Calculated properties

1. Si(100)-(2×1), with one F on each dimer atom, etch step F2(g) → F (on a further Si and a further Si) + F (on a further Si), with the surface's Si-Si parted (the first reaction of F2 near the Si-Ge back bond of (*Ge)SiF3; once the site has reacted with 2 F2; Ge in place of two of the site's Si neighbours), 1.18 nm² cell: transition-state theory on RPBE//r2SCAN+rVV10 (remark: r2SCAN+rVV10 missed its lab check on barriers; another bond may react more easily; the saddle may be that of another motion) common logarithm of the reaction frequency per free site in s⁻¹ at 25 °C, gas supplied at 1 Torr -3.2, common logarithm of the reaction frequency per free site in s⁻¹ at 250 °C, gas supplied at 1 Torr -0.5, common logarithm of the reaction frequency per free site in s⁻¹ at 600 °C, gas supplied at 1 Torr 1.2
2. α-cristobalite SiO2(101) with 4.9 Si-CH3 per nm², etch step (*O)3Si(CH3) + HCl(g) → (*O)3SiCl + CH4(g) (HCl replacing CH3), supercell cross-section 1.63 nm²: transition-state theory on r2SCAN+rVV10 (remark: this method missed its lab check on barriers) decadic logarithm of the barrier-crossing frequency per vacant site in s⁻¹ from the gas at 1 Torr and 25 °C -25.6, decadic logarithm of the barrier-crossing frequency per vacant site in s⁻¹ from the gas at 1 Torr and 250 °C -13.5, decadic logarithm of the barrier-crossing frequency per vacant site in s⁻¹ from the gas at 1 Torr and 600 °C -6.9, log10 of the rate constant in s⁻¹ for reaction from the adsorbed state at 25 °C -21.0, log10 of the rate constant in s⁻¹ for reaction from the adsorbed state at 250 °C -6.8, log10 of the rate constant in s⁻¹ for reaction from the adsorbed state at 600 °C 0.7
3. H-covered InP(001)-2×2, reaction In(CH3)3(g) + H* → In(CH3)2* + CH4(g) (exchange with a surface group; the molecule's C atom bonds to the surface group's H atom, and the rest of the molecule stays on the surface) at a surface P atom, one H on each dimer, 1.39 nm² cell: transition-state theory on r2SCAN+rVV10 (remark: not checked against measurements) log10 of the number of barrier crossings per second per free site from the gas at 1 Torr, 400 °C 0.3, log10 of the number of barrier crossings per second per free site from the gas at 1 Torr, 550 °C 0.3, log10 of the number of barrier crossings per second per free site from the gas at 1 Torr, 700 °C 0.3, log10 of the rate constant in s⁻¹ from the adsorbed state at 400 °C 5.3, log10 of the rate constant in s⁻¹ from the adsorbed state at 550 °C 6.6, log10 of the rate constant in s⁻¹ from the adsorbed state at 700 °C 7.4
4. H-terminated Si(001)-(2×1), reaction Si2H6(g) + H* → SiH3* + SiH4(g) (exchange with a surface group; the molecule's Si atom gives one of its own H atoms to the leaving group, and takes the surface's) at a surface Ge atom next to Si, periodic surface cell, 2.36 nm²: transition-state theory on ωB97M-V//r2SCAN+rVV10 (remark: not checked against measurements; a higher saddle may lie on the way) log10 of the number of barrier crossings per second per free site from the gas at 1 Torr, 400 °C -8.5, log10 of the number of barrier crossings per second per free site from the gas at 1 Torr, 600 °C -5.8, log10 of the number of barrier crossings per second per free site from the gas at 1 Torr, 800 °C -4.1, log10 of the number of barrier crossings per second per free site from the gas at 1 Torr, 1000 °C -2.9, log10 of the rate constant in s⁻¹ from the adsorbed state at 400 °C -1.3, log10 of the rate constant in s⁻¹ from the adsorbed state at 600 °C 2.0